Simulation summary

[r²SCAN-D4/SMD//B3LYP-D4] aqueous Si–Ge oxidation reaction between H2O2 and the Si(GeH3)F2–GeH3 molecular cluster model of SiGe, 1 M etchant, +3 explicit H2O, multi-step oxidation (remark: this method missed its lab check): Gibbs free energy of association of the separated reactants into the reactant complex at 25 °C = 27.1 kJ mol⁻¹, ΔG at 25 °C from the separated reactants to the first transition state (Si–O bond formation with hydrogen transfer) = 27.6 kJ mol⁻¹, Gibbs free energy of the intermediate (adduct) relative to the separated reactants at 25 °C = 25.6 kJ mol⁻¹, Gibbs energy of the second transition state relative to the separated reactants (Ge-O forms, Si-Ge breaks, O-O breaks and 2 H transfers, 25 °C) = 23.2 kJ/mol, G_rel of the product complex (25 °C, reference: infinitely separated reactants) = -443.6 kJ mol⁻¹
[r²SCAN + a Boltzmann size-effect model] cubic Li2PdIn intermetallic (F-43m, cubic), (111) single crystal, transport along [10-1], fully diffuse surface scattering (p = 0) (remark: not checked against measurements; its bulk resistivity comes from a calculation that missed its lab check): ρ(295 K) of a square wire, w = h = 5 nm = 26.9 μΩ cm, ρ(295 K) of a square wire, w = h = 10 nm = 17.4 μΩ cm, ρ(295 K) of a square wire, w = h = 20 nm = 12.6 μΩ cm
[harmonic transition-state theory on rev-vdW-DF2] reaction Al(CH3CH(CH2)CH3)3* → Al(CH3CH(CH2)CH3)2* + CH3CH(CH2)CH3* on Al-terminated RuAl(100) (remark: this method missed its lab check on barriers): log10 k_f(200 °C) in s⁻¹ = 7.6, log10 k_f(300 °C) in s⁻¹ = 8.7, log10 k_f(400 °C) in s⁻¹ = 9.4, log10 of the backward rate constant in site⁻¹ s⁻¹ at 300 °C and unit coverages = 6.9, log10 of the reactive sticking probability at 300 °C = 0.0
[B3LYP-D4/C-PCM] second transition state in the aqueous cleavage of the Si-O bond of Si(OSiH3)2(CH3)-OSiH3 (a cluster model of a low-k organosilicate) by HO2⁻ (keeping its O-O bond), 3 further explicit waters, etchant at 1 mol/L, associative path; at this point: Si-O breaks: length of the Si–O bond to the leaving group = 2.402 Å, absolute value of the imaginary frequency = 140 cm^-1
[r²SCAN+rVV10] wurtzite AlN with 4.17% B on the cation sublattice, (0001) thin film under +3% biaxial strain, one quasirandom Al46B2N48 supercell: calculated density = 3.163 g cm⁻³, effective polar optical phonon frequency in the plane normal to c = 611 cm^-1, effective polar phonon frequency (∥ c) = 590 cm^-1
[optB88-vdW//rev-vdW-DF2] surface reaction between RuCl4* and Si(CH3)3* giving RuCl3* and SiCl(CH3)3* on ruthenium (0001) (remark: this method puts whole depositions too far uphill): ΔE of reaction with adsorbates at infinite separation = 0.94 eV
[LAK on r²SCAN geometries] non-crystalline InGaZnO4, O atom (bonded to 2 In and 2 Zn; 3.16 Å from the defect) at an O vacancy holding one H (charge +1; as H on metal; the missing O was bonded to 1 In, 1 Ga and 1 Zn; nearest metals Zn at 2.0 Å, Ga at 2.0 Å, In at 2.5 Å, Ga at 2.7 Å and Ga at 3.1 Å) (remark: such values missed their lab check; a learned potential made the glass; the sign means little, as η is near 1): ¹⁷O QCC (C_Q) = 1.47 MHz
[PBE0-D3(BJ)//ωB97X-D3(BJ)] gas-phase dissociative electron attachment e⁻ + ZrF3(NMe2) → ZrF3 + NMe2⁻ (remark: not checked against measurements): thermochemical reaction threshold ΔE(0 K) = 3.36 eV
[transition-state theory on optB88-vdW//r²SCAN+rVV10] NH2/NH-terminated amorphous Si3N4 (4.3 NH2/nm², 4.3 NH/nm²), Mo(CO)6 adsorbed on a full inhibitor layer of butylamine (bound by BuNH2 → C4H11N*; 1.7 per nm²), in-plane cell area 1.16 nm², pressure of the gas 10 Pa (remark: not checked against measurements; one patch of a glass that a learned potential made; the slab has a lower form; with estimated vibrations): log10 θ_eq of the intact molecule at 250 °C, neglecting reactions = -5.8
[DFT-r2SCAN] Ge-substituted In2O3 (Ia-3, 6.25% of the In sublattice, dopant concentration 1.9×10²¹ cm⁻³), neutral dopant in a periodic supercell, site coordinated by 6 O, undoped r2SCAN lattice parameters, site symmetry -3, without SOC (remark: the same calculation in HSE06 missed its lab check; another form is close in energy, and other methods may prefer it): computed E_g(charged) − E_g(neutral) for the undoped host with as many extra electrons in jellium = -0.041 eV, shift of the absorption edge to higher energy in the dopant-free host with the same number of extra electrons in jellium = 1.685 eV, electron optical effective mass (undoped host, same electron concentration, jellium background) = 0.462 m_0, unscreened ω_p of the jellium-compensated pristine host at equal electron concentration = 2.39 eV
[RPBE on r²SCAN+rVV10 geometries] shorted parallel-plate capacitor made of (0001)-oriented WZ Al0.75Sc0.25N and (111)-oriented, zirconium-terminated ZrN electrodes, idealized single-domain stack with sharp interfaces, film of 8 cation planes with minority cations ordered in zigzag chains, its in-plane lattice imposed on ZrN (NaCl prototype) (remark: the same calculation in r2SCAN+rVV10 missed its lab check; a band edge is near the Fermi level in r2SCAN+rVV10, so carriers may spill into the film; includes any change in the interface's bonding): electron barrier with polarization pointing away from the electrode minus that with it pointing toward the electrode = -1.09 eV
[DFT-HSE06] V_O defect in the interface region of a-SiO2 on a-InGaZnO4, interface model 2, d = 5.7 Å from interface 1 into a-SiO2, local coordination 2 × Si (remark: one site in one model): integrated spin density in charge state 0 = 0.00 μ_B, nearest Si–Si spacing across the vacancy for q = 0 = 2.37 Å
[r²SCAN+rVV10] methylated amorphous SiO2 as a model for SiOCH, with 2.8 Si–CH3 nm⁻² and 1.4 OH nm⁻², full inhibitor layer of (dimethylamino)trimethylsilane (bound by SiMe3(NMe2) + H* → SiC3H9* + C2H7N), in-plane cell area 1.45 nm², areal density of 0.7 molecules/nm² (remark: another form might fill its gaps; one patch of a glass that a learned potential made; the slab may have a lower form): mean d_Si-O at the adsorbate-surface interface = 1.65 Å, average total Bader charge of the largest chemisorbed fragment of a molecule = 0.87 e, inhibitor-induced change in the dipole moment of the cell, relative to the uninhibited surface, positive if its positive end points away from the surface = 0.13 e Å
[one-shot HSE06 on r²SCAN+rVV10 orbitals and geometries] slab model of the orthorhombic Pca21 HfO2 (100) surface (free-standing, 8 cation layers), without surface passivation, polar axis along [001] (remark: not checked against measurements; the k-mesh can miss a band edge): E_vac − E_CBM(bulk) averaged over both faces = 2.55 eV
[harmonic transition-state theory on optB88-vdW//rev-vdW-DF2] MoBr4(a) → MoBr3(a) + Br(a) on the Mo(110) facet (remark: the same calculation in rev-vdW-DF2 missed its lab check on barriers; the path may rise further; it probably has a faster way to split; only an estimate, as no saddle converged; a reactant or product has no intact minimum; further bonds break past the saddle): log10 k_f(200 °C) in s⁻¹ = 12.1, log10 k_f(300 °C) in s⁻¹ = 12.1, log10 k_f(400 °C) in s⁻¹ = 12.1, log10 of the reactive sticking probability at 300 °C = 0.0
[r²SCAN+rVV10] ZrCl4 on an otherwise clean Ni(111) surface, 1.20 intact molecules per nm²: E_def(surface) = 0.38 eV, deformation energy of the adsorbate = 2.71 eV, interaction energy of the strained adsorbate and surface in the distortion/interaction analysis = -5.67 eV, change in nonlocal dispersion energy on adsorption = -0.82 eV, ΔE_ZPE on adsorption = 0.00 eV, highest normal-mode wavenumber of the adsorbate in the harmonic approximation = 319 cm^-1